Task: estimate the r2SCAN meta-GGA result for ZnAg₂TeI₂ [P3m1].
Answer: heat of formation -0.38 eV/atom

Q: What does r2SCAN+D4 give for SbAsS₃ [Pna2₁]?
A: The heat of formation is -0.22 eV/atom.

Task: estimate the r2SCAN meta-GGA result for InOBr [Pmmn].
Answer: heat of formation -1.49 eV/atom

Q: What does HSE06 hybrid DFT give for Ca2(CN2)F2 [P2/m]?
A: The heat of formation is -2.20 eV/atom.

Q: What does DFT (PBEsol) give for SrRh3B2 [P6/mmm]?
A: The heat of formation is -0.57 eV/atom.

Q: What does r2SCAN meta-GGA give for La₂TeF₄ [R-3m]?
A: The heat of formation is -3.90 eV/atom.

Q: What does r2SCAN meta-GGA give for scheelite-type W₂BiNaO₈ [I-4]?
A: The heat of formation is -2.16 eV/atom.

Q: What does r2SCAN+D4 give for ScHO [F-43m]?
A: The heat of formation is -2.44 eV/atom.

Task: estimate the r2SCAN+rVV10 result for Au3Tl3P2 [R-3m].
Answer: heat of formation -0.02 eV/atom

Q: What does r2SCAN meta-GGA give for InRbH₄ [F-43m]?
A: The heat of formation is -0.09 eV/atom.

Task: estimate the r2SCAN+rVV10 result for ZnBN [R-3m].
Answer: heat of formation -0.89 eV/atom

Task: estimate the r2SCAN meta-GGA result for Au₃KTe₂ [C2/m].
Answer: heat of formation -0.33 eV/atom

Q: What does r2SCAN meta-GGA give for Pd3Si [R-3c]?
A: The heat of formation is -0.51 eV/atom.
Experimentally, Pd3Si (Pnma) has a formation enthalpy of -253 kJ/mol, or -0.655 eV/atom (298 K).

Q: What does r2SCAN+rVV10 give for Ca₂NF [I4₁/amd]?
A: The heat of formation is -2.32 eV/atom.

Q: What does r2SCAN meta-GGA give for LaGaO3 [Imma]?
A: The heat of formation is -2.96 eV/atom.

Task: estimate the rev-vdW-DF2 result for Tl₂O [P4₂/mnm].
Answer: heat of formation -0.41 eV/atom
Experimentally, Tl2O (R-3m) has a formation enthalpy of -178.7 kJ/mol, or -0.6174 eV/atom (298 K).

Q: What does DFT (PBEsol) give for B4 MgS?
A: The heat of formation is -1.42 eV/atom.
Experimentally, MgS (niningerite, Fm-3m) has a formation enthalpy of -348 kJ/mol (298.15 K).

Q: What does r2SCAN meta-GGA give for ScIr2BeB [I4mm]?
A: The heat of formation is -0.78 eV/atom.

Q: What does r2SCAN meta-GGA give for Rb₃Lu₂As₃O₁₂ [Ia-3d]?
A: The heat of formation is -2.24 eV/atom.

Task: estimate the r2SCAN+rVV10 result for ZrPdSe₂S₂ [R-3m].
Answer: heat of formation -1.03 eV/atom

Task: estimate the r2SCAN meta-GGA result for Rh₃CeB [Pm-3m].
Answer: heat of formation -0.80 eV/atom

Task: estimate the r2SCAN meta-GGA result for TlHg₂AuRa₄ [R-3m].
Answer: heat of formation -0.52 eV/atom

Task: estimate the r2SCAN meta-GGA result for BiInPd₃Se₂ [R-3m].
Answer: heat of formation -0.40 eV/atom

Task: estimate the r2SCAN meta-GGA result for Sc₄TbS₅ [I4/m].
Answer: heat of formation -2.13 eV/atom

Q: What does r2SCAN meta-GGA give for Ga₅Zn₆Y₃ [Immm]?
A: The heat of formation is -0.51 eV/atom.

Task: estimate the r2SCAN meta-GGA result for Cd₂Rh [P4/mmm].
Answer: heat of formation -0.19 eV/atom

Q: What does r2SCAN meta-GGA give for TaSi [Cmcm]?
A: The heat of formation is -0.44 eV/atom.

Q: What does r2SCAN meta-GGA give for TaCeN₃ [R3c]?
A: The heat of formation is -1.52 eV/atom.

Task: estimate the r2SCAN meta-GGA result for MgI₂O₆ [P2₁].
Answer: heat of formation -0.98 eV/atom

Q: What does HSE06+D3 give for Na3(NH2)2Br [P-1]?
A: The heat of formation is -0.68 eV/atom.

Task: estimate the r2SCAN meta-GGA result for Ni₂BaGe₂ [I4/mmm].
Answer: heat of formation -0.49 eV/atom

Task: estimate the r2SCAN meta-GGA result for ReSr₂NaO₆ [I4/m].
Answer: heat of formation -2.51 eV/atom